Formula, Space group, Case, Functional, Remark, Result
ordered Si0.5Ge0.5, "P-3m1, #164", "+1.5% biaxial strain in the (0001) plane, other dimensions held", Tersoff (force field), -, energy relative to the unstrained structure 6.332 meV per atom; mean in-plane stress (negative in compression) 3.079 GPa
IrRhZnAl, "F-43m, #216", -2.4% biaxial strain in the (110) plane, SevenNet-l3i5 (machine-learned potential), -, energy relative to the unstrained structure 16.18 meV per atom; mean in-plane stress (negative in compression) -8.436 GPa
PbSnSeS, Pmm2, +1% biaxial strain in the (100) plane, SevenNet-l3i5 (machine-learned potential), -, energy relative to the unstrained structure 1.231 meV per atom; mean in-plane stress (negative in compression) 0.695 GPa
ordered Ge0.5Si2.5N4, "F-43m, #216", "+1.6% uniaxial strain along [111], other dimensions held", PBEsol, -, "energy relative to the unstrained structure 4.727 meV per atom; uniaxial stress (+ tensile, − compressive) 10.95 GPa"
Pb3Sn2Se4Te, "R3m, #160", +6.75% shear strain between [0001] and [1-100], r2SCAN, "doubtful: the cells may differ in a second way, such as a distortion that only some of them made, so their differences needn't come from the stated change", energy relative to the unstrained structure 13.28 meV per atom; tangential stress 2.440 GPa
TlGaSSe, "P63mc, #186", "+3.6% biaxial strain in the (0001) plane, other dimensions held", rVV10, -, energy relative to the unstrained structure 16.51 meV per atom; mean in-plane stress (negative in compression) 2.469 GPa
ZrNbAs, "I4/mmm, #139", -1.6% biaxial strain in the (001) plane, TM, doubtful, energy relative to the unstrained structure 9.340 meV per atom
GaAl2P3, "P3m1, #156", "-3.6% biaxial strain in the (0001) plane, other dimensions held", PBEsol, -, energy relative to the unstrained structure 38.45 meV per atom; mean in-plane stress (negative in compression) -8.946 GPa
zinc-blende GaSb, F-43m, "+2.4% biaxial strain in the (111) plane, other dimensions held", optB86b-vdW, -, energy relative to the unstrained structure 11.29 meV per atom; mean in-plane stress (negative in compression) 2.551 GPa
platinous sulfide (PtS), "P42/mmc, #131", -1% uniaxial strain along [100], BEEF-vdW, -, "energy relative to the unstrained structure 0.909 meV per atom; uniaxial stress (+ tensile, − compressive) -1.452 GPa"
AlRhF6, R-3, -3% uniaxial strain along [1-100], vdW-DF-C09, -, "energy relative to the unstrained structure 2.886 meV per atom; uniaxial stress (+ tensile, − compressive) -2.905 GPa"
iron palladium (FePd), "I41/amd, #141", "+1% biaxial strain in the (001) plane, other dimensions held", PET-OMat-S (machine-learned potential), -, energy relative to the unstrained structure 2.854 meV per atom; mean in-plane stress (negative in compression) 3.218 GPa
2H-ScCuO2, "P63/mmc, #194", -3% uniaxial strain along [1-100], PBEsol, -, "energy relative to the unstrained structure 6.437 meV per atom; uniaxial stress (+ tensile, − compressive) -5.465 GPa"
ordered Sc0.25In0.5Al0.25N, "R3m, #160", -1% biaxial strain in the (0001) plane, PBEsol, -, energy relative to the unstrained structure 3.515 meV per atom; mean in-plane stress (negative in compression) -4.836 GPa
Mg2CdZn3O6, P3m1, +0.8% biaxial strain in the (10-10) plane, PBEsol, -, energy relative to the unstrained structure 1.154 meV per atom; mean in-plane stress (negative in compression) 2.256 GPa
Na3InP2, "Ibam, #72", -2% biaxial strain in the (001) plane, PET-OMat-S (machine-learned potential), -, energy relative to the unstrained structure 2.691 meV per atom; mean in-plane stress (negative in compression) -0.829 GPa
alpha-Al4SiC4, -, +0.75% uniaxial strain along [11-20], r2SCAN, -, "energy relative to the unstrained structure 0.659 meV per atom; uniaxial stress (+ tensile, − compressive) 2.502 GPa"
palladium diantimonide (PdSb2), "Pnnm, #58", "+2.4% uniaxial strain along [010], other dimensions held", PET-OMAD-S (machine-learned potential), -, "energy relative to the unstrained structure 6.227 meV per atom; uniaxial stress (+ tensile, − compressive) 3.503 GPa"
ordered ZnS0.5Te0.5, "P3m1, #156", +3% uniaxial strain along [11-20], PBEsol, -, "energy relative to the unstrained structure 4.602 meV per atom; uniaxial stress (+ tensile, − compressive) 2.064 GPa"
L12 Pd3Sn, Pm-3m, +1.2% biaxial strain in the (001) plane, PBEsol, -, energy relative to the unstrained structure 2.273 meV per atom; mean in-plane stress (negative in compression) 2.230 GPa
Ti2Ge5C7, R3m, +1.2% biaxial strain in the (0001) plane, GFN1-xTB (tight binding), -, energy relative to the unstrained structure 3.645 meV per atom; mean in-plane stress (negative in compression) 3.927 GPa
Pt2SeS, Fmmm, "-2.25% uniaxial strain along [100], other dimensions held", r2SCAN, -, "energy relative to the unstrained structure 6.194 meV per atom; uniaxial stress (+ tensile, − compressive) -4.452 GPa"
BeZnTe2, "R3m, #160", -1.2% biaxial strain in the (0001) plane, mBEEF, -, energy relative to the unstrained structure 2.508 meV per atom; mean in-plane stress (negative in compression) -1.558 GPa
MgB2GeO6, "R-3, #148", +4.5% biaxial strain in the (11-20) plane, r2SCAN, -, energy relative to the unstrained structure 34.21 meV per atom; mean in-plane stress (negative in compression) 12.66 GPa